Relaxed structures from a DFT study of Mg on C's site next to S on C's site in C (Fd-3m)

They can include metastable forms, forms that only their symmetry keeps from distorting, and reference structures, such as a clean host or a free molecule. Many lattices were held, and may come from another functional. Learned potentials proposed many of the starting structures, and made any amorphous part.

A supercell with the defect (214 C, 1 Mg and 1 S atoms, charge -2), relaxed in r2SCAN:
216
Lattice="0 0 10.6793 0 -10.6793 0 10.6793 0 0" pbc="T T T"
C 0.44 -10.24 0.442
C 4.007 -10.229 0.443
C 7.58 -10.25 0.45
C 2.222 -8.453 0.44
C 9.331 -8.47 0.444
C 0.411 -6.711 0.435
C 7.559 -6.677 0.443
C 5.783 -4.892 0.44
C 9.342 -4.897 0.442
C 4.041 -3.081 0.435
C 7.57 -3.11 0.442
C 2.227 -1.333 0.442
C 5.8 -1.321 0.444
C 9.34 -1.331 0.447
C 5.805 -8.475 0.467
S 2.488 -5.158 0.482
C 0.427 -3.097 0.456
C 6.703 -9.373 1.328
C 10.214 -9.368 1.338
C 3.125 -9.343 1.334
C 8.451 -7.57 1.336
C 6.673 -5.795 1.334
C 10.23 -5.788 1.328
C 8.455 -4.006 1.334
C 3.119 -2.221 1.328
C 6.698 -2.205 1.338
C 10.22 -2.211 1.329
C 8.46 -0.451 1.335
C 1.336 -0.445 1.334
C 4.901 -0.442 1.336
C 1.293 -7.609 1.357
C 4.939 -3.963 1.356
C 1.264 -3.933 1.36
C 5.072 -7.742 1.479
Mg 3.762 -6.432 1.718
C 2.228 -10.237 2.225
C 5.794 -10.246 2.232
C 9.339 -10.248 2.226
C 0.411 -8.493 2.22
C 7.576 -8.464 2.232
C 9.341 -6.679 2.224
C 0.435 -4.888 2.223
C 7.567 -4.898 2.225
C 2.218 -3.105 2.223
C 5.824 -3.08 2.219
C 9.343 -3.114 2.224
C 0.444 -1.333 2.224
C 4.01 -1.331 2.224
C 7.578 -1.33 2.226
C 4.047 -8.513 2.262
C 2.047 -6.812 2.349
C 5.844 -6.717 2.262
C 4.142 -4.716 2.349
C 1.325 -9.364 3.12
C 8.457 -9.351 3.119
C 10.222 -7.573 3.118
C 1.304 -5.803 3.131
C 8.458 -5.787 3.119
C 3.134 -3.974 3.13
C 6.694 -3.995 3.12
C 10.227 -4.01 3.117
C 1.34 -2.217 3.117
C 4.903 -2.213 3.118
C 8.46 -2.224 3.116
C 10.234 -0.451 3.116
C 3.118 -0.448 3.119
C 6.681 -0.448 3.119
C 4.894 -9.38 3.154
C 3.052 -7.621 3.176
C 6.71 -7.564 3.154
C 4.952 -5.721 3.176
C 4.009 -10.258 4.029
C 0.441 -10.245 4.008
C 7.566 -10.236 4.008
C 2.216 -8.496 4.043
C 5.791 -8.461 4.021
C 9.342 -8.46 4.009
C 0.414 -6.669 4.027
C 4 -6.669 4.028
C 7.588 -6.679 4.029
C 2.225 -4.895 3.993
C 5.826 -4.885 4.043
C 9.34 -4.894 4.008
C 0.447 -3.117 4
C 3.999 -3.084 4.027
C 7.576 -3.111 4.008
C 2.225 -1.33 4.009
C 5.79 -1.332 4.009
C 9.348 -1.338 4.006
C 3.11 -9.371 4.918
C 6.677 -9.346 4.904
C 10.231 -9.35 4.894
C 1.32 -7.572 4.904
C 4.896 -7.566 4.901
C 8.46 -7.566 4.907
C 3.109 -5.779 4.895
C 6.701 -5.779 4.917
C 10.214 -5.788 4.906
C 1.335 -4.005 4.886
C 4.902 -3.989 4.904
C 8.46 -4.004 4.898
C 3.118 -2.205 4.906
C 6.68 -2.222 4.894
C 10.237 -2.228 4.894
C 1.334 -0.451 4.898
C 4.896 -0.451 4.907
C 8.456 -0.446 4.896
C 2.221 -10.249 5.793
C 5.786 -10.235 5.79
C 9.343 -10.237 5.786
C 0.434 -8.461 5.785
C 4.002 -8.46 5.787
C 7.565 -8.456 5.79
C 2.216 -6.675 5.779
C 5.79 -6.671 5.787
C 9.334 -6.677 5.791
C 0.437 -4.894 5.777
C 4.006 -4.885 5.779
C 7.579 -4.891 5.793
C 2.224 -3.107 5.777
C 5.791 -3.104 5.785
C 9.349 -3.114 5.785
C 0.445 -1.339 5.785
C 4.007 -1.324 5.791
C 7.567 -1.333 5.786
C 1.328 -9.357 6.666
C 4.894 -9.344 6.676
C 8.451 -9.346 6.677
C 3.107 -7.567 6.664
C 6.674 -7.563 6.676
C 10.215 -7.567 6.665
C 1.32 -5.783 6.657
C 4.897 -5.777 6.664
C 8.455 -5.784 6.679
C 3.113 -3.99 6.657
C 6.688 -3.997 6.666
C 10.235 -4.005 6.674
C 1.335 -2.225 6.674
C 4.897 -2.205 6.665
C 8.458 -2.223 6.674
C 3.114 -0.445 6.679
C 6.676 -0.441 6.677
C 10.233 -0.449 6.674
C 2.209 -8.469 7.539
C 0.415 -6.682 7.533
C 3.999 -6.668 7.543
C 2.216 -4.885 7.531
C 5.799 -4.879 7.539
C 4.012 -3.084 7.532
C 0.44 -10.24 7.563
C 4.002 -10.234 7.561
C 7.563 -10.233 7.567
C 5.781 -8.451 7.561
C 9.335 -8.457 7.564
C 7.565 -6.671 7.561
C 9.34 -4.895 7.562
C 0.446 -3.115 7.565
C 7.57 -3.11 7.563
C 2.225 -1.33 7.562
C 5.788 -1.326 7.564
C 9.345 -1.336 7.564
C 3.111 -9.35 8.44
C 1.282 -7.591 8.385
C 4.889 -7.559 8.44
C 3.096 -5.766 8.395
C 6.681 -5.78 8.44
C 10.218 -5.787 8.441
C 1.338 -4.008 8.449
C 4.921 -3.951 8.385
C 3.117 -2.208 8.441
C 10.224 -9.353 8.452
C 6.67 -9.339 8.456
C 8.445 -7.566 8.454
C 8.455 -4.002 8.454
C 6.684 -2.214 8.452
C 10.235 -2.226 8.455
C 1.332 -0.445 8.454
C 4.897 -0.436 8.454
C 8.454 -0.444 8.455
C 2.144 -6.725 9.224
C 4.055 -4.814 9.224
C 2.223 -10.234 9.341
C 5.782 -10.225 9.347
C 9.34 -10.238 9.343
C 0.428 -8.467 9.331
C 3.993 -8.456 9.318
C 7.555 -8.452 9.347
C 5.786 -6.662 9.318
C 9.332 -6.68 9.34
C 0.433 -4.904 9.333
C 7.564 -4.892 9.341
C 2.235 -3.102 9.333
C 5.797 -3.098 9.331
C 9.346 -3.115 9.344
C 0.446 -1.336 9.344
C 4.011 -1.323 9.34
C 7.568 -1.33 9.343
C 3.061 -7.553 10.106
C 1.26 -5.883 10.146
C 4.883 -5.731 10.106
C 3.214 -3.929 10.146
C 8.447 -9.351 10.235
C 1.331 -9.347 10.233
C 4.889 -9.332 10.237
C 6.663 -7.559 10.237
C 10.211 -7.587 10.231
C 8.449 -5.786 10.232
C 6.677 -4.001 10.233
C 10.232 -4.005 10.235
C 1.335 -2.222 10.235
C 4.917 -2.201 10.231
C 8.457 -2.222 10.234
C 3.117 -0.44 10.233
C 6.681 -0.438 10.235
C 10.232 -0.448 10.234
C 3.717 -6.387 10.59
